Calculated properties

Compound, Space group, Functional, Result
w-aluminum nitride, -, r2SCAN, "largest coupling of a longitudinal thickness vibration 6.8 %; largest longitudinal piezoelectric strain coefficient 5.04 pC/N; largest longitudinal piezoelectric stress coefficient 1.50 C/m²; largest transverse coefficient e31,f of a clamped film 1.00 C/m²; largest longitudinal piezoelectric voltage coefficient 55.5 mV m/N; largest harvesting figure e31,f²/ε 11.6 GPa"
Na2ZnGeO4, Pc, r2SCAN, density 3.89 g/cm³; energy above competing phases -20 meV/atom; cohesive energy 4.25 eV/atom